Simulation summary

With DFT-HSE06, we obtain for an O vacancy with added H near the interface of SiO₂ on the polar faces of 4H-SiC (depth 3.1 Å in a-SiO₂ from interface 1, on Si-face 4H-SiC (0001)) (remark: one site in one model; this method missed its lab check) an isotropic Si-29 hyperfine coupling of the atom with the most spin (charge state 0) of -1027.5 MHz.
Calculations on interfacial In at coincident Ru(0001)/low-quartz SiO₂(0001) (O-terminated) (interfacial solute density of one atom per 0.82 nm², 13:4 surface cells in coincidence at 13.9°, SiO₂ side strained by -0.9% and -0.9%) with RPBE (remark: not checked against measurements; an idealized interface, with no sites tried inside the SiO2) yield a segregation energy from a substitutional site in bulk Ru (negative if bound) (most stable site) of -1.55 eV.
Calculations on N on O's site near the interface of amorphous Al2O3 on amorphous InGaZnO4 (6.6 Å into the amorphous InGaZnO4 from interface 2, at a site bonded to 2 Ga + 1 In + 1 Zn) with DFT-HSE06 (remark: one site in one model; its depth differs with its charge; this method missed its lab check) yield an isotropic N-14 hyperfine coupling of the atom with the most spin (charge state +2) of 31.0 MHz.
Calculations on Ca(Al)-Sc(Al) in AlN (aluminium nitride) (charge 0, spin 1/2, about C1 symmetry, nucleus: Al with 4 N at 1.85 to 1.93 Å, 1.93 Å from the atom with the most spin) with r2SCAN on HSE06 geometries yield a quadrupole coupling eQVzz/h of ²⁷Al of 9.03 MHz and a net spin on the atom (in its Voronoi cell) of -0.002 electrons.
With DFT-r2SCAN, we obtain for the Os(Al) defect in Al3 Ru2 (I4/mmm, #139) (lowest-energy inequivalent site, rich limits bounded by the elemental phases or spontaneous vacancy formation, competing compounds not considered) (remark: not checked against measurements) a solution energy (Ru-rich, Os from bulk Os) of 1.19 eV and a solution energy (Al-rich, Os from bulk Os) of 2.46 eV.
Calculations on GaAlAs₂:Zn (P-4m2, 12.5% of Al sites, [Zn] = 1.4×10²¹ cm⁻³) (ordered alloy phase, periodic dopants in the neutral charge state, undoped r2SCAN lattice vectors, spin-orbit effects omitted) with DFT-r2SCAN (remark: the same calculation in HSE06 missed its lab check) yield a rise of the absorption edge (undoped host with as many holes in rigid bands) of 0.392 eV, an optical effective mass (undoped host with as many holes in rigid bands) of 0.510 m_e and a unscreened plasma energy (undoped host with as many holes in rigid bands) of 1.92 eV.
With PBEsol on r2SCAN geometries, we obtain for vacancy-assisted Cd migration in Ti₂N (dititanium nitride) (P4₂/mnm, #136) (at a Ti lattice site with a paired Ti vacancy, rich limits bounded by the pure elements or by spontaneously forming vacancies, no competing compounds included) (remark: the same calculation in r2SCAN missed its lab check; diffusion in real samples may be far faster) an activation energy of diffusion with equilibrium vacancies (Ti-rich) of 5.50 eV and an activation energy of diffusion with equilibrium vacancies (N-rich) of 3.29 eV.
Calculations on the reaction Hf* + 4 F* + 4 HNMe2(g) → Hf vacancy + Hf(NMe2)4(g) + 4 HF(g) at a top Hf atom (originally bonded to 6 F) on amorphous HfF₄ (cell area 1.39 nm²) with HSE06-D3(BJ)//r2SCAN+rVV10 (remark: r2SCAN+rVV10 missed its lab check on which materials etch; one site of one small amorphous model) yield an overall reaction energy per atom removed of 7.23 eV.
With DFT-r2SCAN, we obtain for an O atom (bonded to 4 Zn; 2.54 Å from the defect) at interstitial H (charge +1; as a hydroxyl; nearest metals Zn at 2.4 Å, Zn at 2.4 Å, Zn at 2.5 Å, Zn at 2.5 Å and Zn at 2.7 Å) in a-GaZnO (Ga:Zn = 1:5) (remark: such values missed their lab check; a learned potential made the glass) a quadrupole coupling C_Q of ¹⁷O of -2.11 MHz and a field-gradient asymmetry η of 0.40.
Calculations on an O atom (bonded to 1 In and 2 Ga; 3.17 Å from the defect) at interstitial H (charge +1; as a hydroxyl; nearest metals Ga at 2.4 Å, Ga at 2.5 Å, Ga at 2.6 Å, In at 2.8 Å and Ga at 2.8 Å) in a-InGaO (In:Ga = 1:5) with DFT-r2SCAN (remark: not checked against measurements; a learned potential made the glass; without the cell's charged background, about 0.2 eV higher per unit of positive charge; with the core hole its sign may differ) yield an initial-state O 1s binding-energy shift (relative to its element's mean in the defect-free film) of 0.19 eV and an initial-state O 1s binding-energy shift (relative to the same atom without the defect) of 0.06 eV.
With r2SCAN+rVV10, we obtain for β-Si₃N₄(10-10) with 4.5 NH₂ and 4.5 NH per nm², after F-for-NH₂ exchange at 1.5 per nm² (cell area 1.32 nm²) a shift of the vacuum level from the unmodified surface (against the potential deep in the slab) of 0.40 eV.
With DFT-r2SCAN, we obtain for a hydroxyl's O at an O vacancy holding two H (charge +2) in amorphous In2O3 (remark: such values missed their lab check; a learned potential made the glass) a size of the quadrupole coupling C_Q of ¹⁷O (mean over 7 sites) of 5.35 MHz, a size of the quadrupole coupling C_Q of ¹⁷O (lowest of 7 sites) of 4.62 MHz, a size of the quadrupole coupling C_Q of ¹⁷O (highest of 7 sites) of 5.93 MHz and a scatter (1σ) of the size of the quadrupole coupling C_Q of ¹⁷O (over 7 sites) of 0.44 MHz.
With HSE06 ΔSCF on r2SCAN+rVV10 geometries, we obtain for a surface Hf atom (bonded to 5 O, and to 2 F of the adsorbate; 0.8 Å below the adsorbate-free surface's top heavy atom) beside intact adsorbed WF6 on clean monoclinic HfO₂(001) surface (adsorbate coverage of 0.95 per nm²) (remark: its lab check passed, but had no case like this; the surface is metastable, as it has a lower form; at best metastable, as a reacted form is lower; a bond of the surface opens; less sure for a transition metal in a compound) a core-level Hf 4f7/2 binding-energy shift (relative to the substrate's own line) of 0.30 eV.
Calculations on F on C's site next to vanadium (V, which isn't a vacancy) on Si's site in 4H-SiC (P63mc) (4H polytype, charge 0, spin 1, on the hexagonal site of Si and the quasi-cubic site of C, about Cs symmetry, nucleus: F with 1 Si at 1.65 Å and 1 V at 1.95 Å, part of the defect, 1.95 Å from the atom with the most spin) with DFT-HSE06 (remark: rough, as it's sensitive to the k-mesh; in a test radical the isotropic part was over 25% off the all-electron value) yield a principal ¹⁹F hyperfine value (smallest in size) of -16.8 MHz, a principal ¹⁹F hyperfine value (middle in size) of -18.3 MHz, a principal ¹⁹F hyperfine value (largest in size) of 21.8 MHz and a core-polarization part of the isotropic ¹⁹F hyperfine coupling of -7.53 MHz.
With harmonic transition-state theory on optB88-vdW//rev-vdW-DF2, we obtain for the reaction Ru(cyclo[CH2CHCHCHCHCH])(PhEt)* → Ru(PhEt)* + cyclo[CH2CHCHCHCHCH]* on Ru(0001) (PhEt: ethylbenzene) (remark: the same calculation in rev-vdW-DF2 missed its lab check on barriers; an adsorbate's ring lies on the surface, and has nearly left its metal; only an estimate, as no saddle converged) a log10 of the forward rate constant in s⁻¹ (200 °C) of 11.1, a log10 of the forward rate constant in s⁻¹ (300 °C) of 11.5 and a log10 of the forward rate constant in s⁻¹ (400 °C) of 11.9.
Calculations on the etch step (*N)(*O)2Si(OH) + H2O(g) → (*O)2Si(OH)2 + *NH (H2O breaking the Si-N back bond, with a neighbouring group of the surface as the proton's relay) on NH₂/OH/NH-terminated a-Si₂N₂O (1.7, 3.4 and 3.4 groups/nm², respectively) (initial d(Si-O) = 1.62, 1.63, 1.63 Å and d(Si-N) = 1.71 Å at the reacting Si, 1.71 Å bond broken, cell area 1.18 nm²) with r2SCAN+rVV10 (remark: one patch of a glass that a learned potential made; one site of one small amorphous model; the surface is metastable, as it has a lower form) yield a highest occupied level of the slab (before the step, relative to vacuum) of -5.75 eV and a lowest unoccupied level of the slab (before the step, relative to vacuum) of -1.30 eV.
Calculations on the reaction Si-H + NH3 → Si-NH2 + H2 of one molecule with one Si-H bond in amorphous hydrogenated silicon with 10 at.% hydrogen content (simulated as H₁₂Si₁₀₈) (d(Si–H) = 1.5 Å, site selected for a low-lying TS, Si attacked (Si–H 1.50 Å, Si–Si 2.35, 2.36, 2.38 Å), H leaving (bonded to 1 Si)) with rev-vdW-DF2 on r2SCAN+rVV10 geometries (remark: barely checked against measurements; a learned potential made the glass; other bonds change too; some cells of the glass have a lower form; probably about 0.2 eV too low, to judge by coupled cluster on molecules; the highest of 2 saddles) yield a transition-state energy (relative to the free gas and the empty glass) of 0.73 eV.
Calculations on the F-43m AlAs host with silicon incorporated at 3.12% of the aluminum lattice positions (6.8×10²⁰ cm⁻³) (periodic charge-neutral doping, pristine r2SCAN lattice constants, SOC not included) with LAK on r2SCAN geometries (remark: the same calculation in HSE06 missed its lab check) yield an optical effective mass (undoped host with as many electrons in rigid bands) of 0.432 m_e and a unscreened plasma energy (undoped host with as many electrons in rigid bands) of 1.48 eV.
With HSE06 ΔSCF on r2SCAN geometries, we obtain for C(O)-Ga(Hf) in HfZrO₄ (hafnium zirconate) (Pc, #7) (polar orthorhombic phase, Hf and Zr in alternate (001) planes, charge +3, on the O site with 2 Zr at 2.04 to 2.16 Å and 1 Hf at 2.13 Å, atom: O with 1 C at 1.43 Å, 1 Zr at 2.14 Å and 1 Hf at 2.26 Å, 1.4 Å from the defect) (remark: such values missed their lab check) a core-level O 1s binding-energy shift (relative to the same site in the perfect crystal) of 1.76 eV and a core-level O 1s binding-energy shift (relative to the mean over O's sites in the perfect crystal) of 1.99 eV.
With DD-RSH-CAM, we obtain for the Ag(Ga) defect in Al1 Ga3 P4 (P-43m, #215) (alloy with an ordered atomic arrangement) an emission width at 300 K (electron capture at charge -1) of 0.24 eV.
With HSE06 (partly with r2SCAN force constants) + T-matrix and Boltzmann transport, we obtain for La on B's site in BN (F-43m) (charge +2, no free-carrier scattering, 1e20 defects/cm³) (remark: the same calculation in r2SCAN missed its lab check on dopants that give free carriers; the defect's scattering is probably a little low; from a small supercell, whose images affect the defect strongly) a lattice thermal conductivity at 300 K (free paths limited by boundaries to 20 nm) of 52.7 W/(m K), a lattice thermal conductivity at 300 K (free paths limited by boundaries to 100 nm) of 118 W/(m K) and a lattice thermal conductivity at 300 K (free paths limited by boundaries to 1000 nm) of 185 W/(m K).
Calculations on SiHCl2 adsorbed on Si-terminated tetragonal MoSi2(112) precovered with 8.1 Cl per nm² (1.24 nm² cell) with rev-vdW-DF2 (remark: this method missed its lab check on clean surfaces; the surface itself rearranges; the layer rearranges into a lower form than its reference; the layer has a lower arrangement that the search missed; may include a further rebuilding of the surface) yield a formation energy (against HCl(g), SiH4(g) and H2(g)) of -0.92 eV.
With r2SCAN+rVV10, we obtain for single Ta atom on suspended pristine single-layer 1H-MoS₂, 2% biaxial tension applied (remark: not checked against measurements; a lower state that displaces an atom of the sheet isn't counted) a barrier to pass through the sheet from its deepest site of 1.70 eV.
Calculations on a surface Ti atom (bonded to 8 Si, and to Cl of the adsorbate; level with the adsorbate-free surface's top heavy atom; one of 3 alike) beside reacted SiMeCl3 (split into CH3Cl2Si (on Si and Ti) and Cl (on Ti)) on pristine C54 TiSi₂(001) (adsorbate coverage of 0.64 per nm²) with RPBE ΔSCF on r2SCAN+rVV10 geometries (remark: its lab check passed, but had no case like this; the thin slab distorts; the surface is metastable, as it has a lower form; its calibration, in a metal, may not carry over; other products may be lower) yield a core-level Ti 2p3/2 binding energy (from the Fermi level, calibrated to one measured line) of 453.93 eV.